Within HSE06 on r2SCAN geometries, an In atom (neighbours O at 2.02, 2.07, 2.10 and 2.10 Å; nearest metal Ga at 3.13 Å; 2.7 Å from the defect) at an O vacancy (charge +2; the missing O was bonded to 3 In; nearest metals In at 2.6 Å, In at 2.6 Å, In at 2.7 Å, In at 3.1 Å and In at 3.5 Å) in amorphous InGaZnO_x (In/Ga/Zn molar ratio 3/1/1) (remark: such values missed their lab check, which had only other elements; a learned potential made the glass) is found to have a quadrupole coupling C_Q of ¹¹⁵In of 677 MHz and a field-gradient asymmetry η of 0.33. antiparallel bilayer PtS2 with AbC AcB stacking (biaxial strain of +2%, stacking sequence read from the bottom up, capital letters denote anions) was studied in rev-vdW-DF2 with spin-orbit coupling (remark: not checked against measurements), where its calculated band gap equals 0.9 eV. Pd4Nb5P4 (No. 87) (structure optimized with r2SCAN) was studied in PBEsol + Boltzmann transport with a constant relaxation time (remark: the same calculation in r2SCAN missed its lab check on Hall coefficients for a constant mean free path), where its ordinary weak-field Hall coefficient at 295 K (negative if electron-like) (field along a) equals 0.846 ×10⁻¹⁰ m³/C, its ordinary weak-field Hall coefficient at 295 K (negative if electron-like) (field along c) equals 8.94 ×10⁻¹⁰ m³/C and its ordinary weak-field Hall coefficient at 295 K (negative if electron-like) (averaged over directions) equals 3.54 ×10⁻¹⁰ m³/C. Within ωB97X-D3(BJ), the gas-phase protolysis Ru(C2H5)Cp(CO)2 + HN(CH3)2 → Ru(N(CH3)2)Cp(CO)2 + C2H6 is found to have a Ru-C distance (reacting bond in the first reactant) of 2.13 Å, a Ru-C Mayer bond order (reacting bond in the first reactant) of 0.91, a Hirshfeld charge on the Ru in the first reactant of 0.33 e, a H-N distance (reacting bond in the second reactant) of 1.01 Å and a H-N Mayer bond order (reacting bond in the second reactant) of 0.98. The Frank partial of interstitial type in BP (F-43m) (Burgers vector 1/3⟨111⟩, line along ⟨110⟩, fault plane (111), lowest core structure found, dipole array with cores 16 Å apart) was studied in r²SCAN (remark: not checked against measurements; the cell has little or no gap, so it may not be converged), where its shortest B-P bond (at the B core) equals 1.85 Å, its longest B-P bond (at the B core) equals 2.22 Å, its shortest B-B bond (at the B core) equals 1.63 Å and its longest B-B bond (at the B core) equals 2.03 Å. The initial uptake of bis(ethylbenzene)molybdenum after the inhibitor bis(dimethylamino)dimethylsilane (100 Pa; a full layer wherever it stays) on bare Mo(110) versus amorphous Si3N4 with 4.3 NH2 and 4.3 NH per nm² (precursor at 10 Pa) was studied in transition-state theory on rev-vdW-DF2//r2SCAN+rVV10 (no better than guessing on published processes) (remark: this method missed its lab check on sticking probabilities; first steps on ideal surfaces, not a film's selectivity; one patch of a glass that a learned potential made; the slab has a lower form; this approach missed its lab check on selectivity; uptake on Mo(110) may be too high; uptake on Si3N4 is rough), where its log10 of the uptake rate on Mo(110) over that on Si3N4 (150 °C) equals 6.8, its log10 of the uptake rate on Mo(110) over that on Si3N4 (250 °C) equals 5.7 and its log10 of the uptake rate on Mo(110) over that on Si3N4 (350 °C) equals 4.9. Within ωB97M-V//r2SCAN+rVV10, PH3 adsorbed on H-terminated Si(100)-(2×1) with one H per dimer atom (associative (non-dissociative) adsorption at 0.85 nm⁻²) (remark: not checked against measurements) is found to have an adsorption energy (negative if bound) of -0.29 eV. Within RPBE//r2SCAN+rVV10, the etch step *NiCl + *Cl → NiCl2(g) (the Ni is an adatom, and takes Cl from the terrace) on NiAl(110) surface carrying 1.1 Cl atoms per nm² on its terrace (A = 0.92 nm² per surface cell) (remark: not checked against measurements) is found to have a reaction energy (to the adsorbed product in its lowest form found) of -0.33 eV. a freestanding HfO2 membrane with (001) faces and 6 cation layers, derived from the tetragonal P42/nmc polymorph (H2O adsorbed on both surfaces at 2 per 25 Å² each, indexed to lattice parameters 3.6, 3.6 and 5.2 Å) was studied in r2SCAN+rVV10 (remark: not checked against measurements), where its energy of the crystal that it was cut from relative to the bulk monoclinic (P21/c) phase equals 127.8 meV per cation. the surface dissociation step CH3CCCCH2* + * → CH2CCCCH2* + H* on Co/Si-terminated CoSi2(110) was studied in RPBE//rev-vdW-DF2, where its activation barrier from the adsorbed reactant equals 1.02 eV. Within DD-r2SCAN, a Ge–vacancy defect pair (Ge_{Si}–V_{N}) in beta-Si3N4 (No. 176) (N site with Si coordination number 3 and average bond distance 1.74 Å, supercell moment 0 μB for charge +1, 1 μB for charge 0, metastable atomic arrangement for charge 0) (remark: such values missed their lab check) is found to have a vertical emission energy if radiative (electron capture at charge +1) of 2.10 eV, a vertical photoionization energy (electron release from charge 0) of 3.85 eV, a vertical emission energy if radiative (hole capture at charge 0) of 3.10 eV and a vertical photoionization energy (hole release from charge +1) of 4.85 eV. Within HISS, an O vacancy with added H near the interface of amorphous SiO2 on amorphous InGaZnO4 (model 2) (0.5 Å into the amorphous SiO2 from interface 2) (remark: one site in one model; not checked against measurements) is found to have a binding energy (positive if bound) relative to a free H atom (charge +1 before and after) of 4.11 eV. Within r²SCAN, Os8Y3B6 (No. 69) (structure optimized with r2SCAN, axes chosen so that c > b > a) is found to have a ballistic conductance per area (across the (111) plane) of 0.484 ×10¹⁵ S/m². Within r2SCAN on r2SCAN+rVV10 geometries, the reaction Zr-O + H2O → Zr-OH + H-O of one molecule with one Zr-O bond in a-Zr2Al2O7 (for cleavage of one 2.18 Å bond selected for a low transition-state energy, where the attacked Zr has 6 O neighbors and the departing O has 3 Zr neighbors, with angles of 104° and 133° to the bond at that O) (remark: not checked against measurements; a learned potential made the glass; other bonds change too; the search is unsure in glasses with a metal) is found to have an energy of the molecule beside the bond before it reacts (relative to the free gas and the empty glass) of 0.20 eV. Within r²SCAN, an In atom (with a share of the trapped electrons; neighbours O at 2.15, 2.17, 2.18, 2.22 and 2.29 Å; nearest metal In at 2.94 Å; 1.89 Å from the defect) at an O vacancy holding one H (charge -1; as H on metal; the missing O was bonded to 2 In and 2 Zn; nearest metals In at 1.6 Å, In at 1.9 Å, In at 2.5 Å, Zn at 2.5 Å and Zn at 2.8 Å) in amorphous In-Ga-Zn oxide (In:Ga:Zn = 5:1:6) (remark: such values missed their lab check, which had only other elements; a learned potential made the glass; it may ionize in a larger cell; metals trap two of the electrons, and in HSE06 such forms are almost never as stable as charge +1; includes a lasting rearrangement of the glass) is found to have a quadrupole coupling C_Q of ¹¹⁵In of 88 MHz and a field-gradient asymmetry η of 0.67. Mg migration by the vacancy mechanism in WC (P-6m2) (on W's site, paired with a vacancy of W) was studied in r²SCAN, where its Bader charge of Mg (at the transition state) equals 1.64 e, its magnetic moment of Mg (at the transition state) equals 0.0 μB, its relaxation volume (at the transition state) equals -0.4 Å³, its shortest Mg-C distance (at the transition state) equals 2.11 Å and its shortest Mg-W distance (at the transition state) equals 2.51 Å.